Calculated properties

Bi2Sc2K2Se (I4/mmm) / r²SCAN+rVV10 / small-sphere absorption in water over the 400–700 nm range 15 μm²/μm³ / small-sphere absorption in water over the 700–1350 nm range 4.2 μm²/μm³